Computed values

- Cl-covered Ge(110), neutral Bi atom on Ge's site, 1.36 nm² cell: r2SCAN+rVV10 (remark: this method missed its lab check; includes the strain of a crowded layer) E_seg(6→surface), negative = favourable -0.82 eV, segregation energy from the sixth atomic layer to the second atomic layer, negative if favourable -0.56 eV, segregation energy, 6th atomic layer → 3rd atomic layer (negative = favourable) -0.14 eV, E(layer 4) − E(layer 6) -0.10 eV, sixth-to-top-layer segregation energy, site Cl evolved as ½ Cl2 (negative = favourable) -0.62 eV
- clean AlSb(110), neutral P atom on Sb's site, 1.61 nm² cell: HSE06-D3(BJ)//r2SCAN+rVV10 (remark: r2SCAN+rVV10 missed its lab check) E_seg(6→surface), negative = favourable 0.10 eV, segregation energy from the sixth atomic layer to the second atomic layer, negative if favourable -0.11 eV, segregation energy, 6th atomic layer → 3rd atomic layer (negative = favourable) 0.06 eV, E(layer 4) − E(layer 6) -0.01 eV
- clean AlAs(110), neutral Ga atom on Al's site, 1.36 nm² cell: rev-vdW-DF2//r2SCAN+rVV10 (remark: r2SCAN+rVV10 missed its lab check) E_seg(6→surface), negative = favourable -0.23 eV, segregation energy from the sixth atomic layer to the second atomic layer, negative if favourable 0.01 eV, segregation energy, 6th atomic layer → 3rd atomic layer (negative = favourable) -0.01 eV, E(layer 4) − E(layer 6) 0.00 eV